Computed values

At the HSE06 level, In4Ta4CO15 in #1 shows a calculated widest gap in the density of states around E_F of 2.362 eV, a calculated occupied-unoccupied gap of 2.362 eV and a maximum local spin moment of 1.165 μB.